{"formula": "bare Cu(111)", "case": "surface Cu atom (bonded to 9 Cu, and to 2 C of the adsorbate; 0.2 Å above the adsorbate-free surface's top heavy atom) beside intact adsorbed (1,3-cyclohexadiene)(methylcyclopentadienyl)iridium, coverage 0.67 per nm²", "xc": "PBEsol ΔSCF on r2SCAN+rVV10 geometries", "remark": "its lab check passed, but had no case like this; partly dissociated, with a bond stretched by over 18%", "Cu 2p3/2 core-level binding energy relative to E_F (calibrated against one experimental peak) [eV]": 932.74, "Cu 2p3/2 binding energy shift relative to the substrate peak [eV]": -0.07}
{"formula": "pristine Cu2O (111) facet", "case": "surface Cu atom (bonded to O, and to N of the adsorbate; 0.4 Å below the adsorbate-free surface's top heavy atom) beside reacted SiH3(NiPr2) (split into C6H16NSi (on Cu and O) and H (on Cu)), surface coverage 0.81 nm⁻²", "xc": "PBEsol ΔSCF on r2SCAN+rVV10 geometries", "remark": "its lab check passed, but had no case like this; another termination may be more stable; the surface is metastable, as it has a lower form; includes a rearrangement of the slab; its calibration, in a metal, may not carry over; other products may be lower; less sure for a transition metal in a compound", "BE(Cu 2p3/2) relative to E_vac of the surface prior to adsorption (single-line experimental calibration) [eV]": 937.87}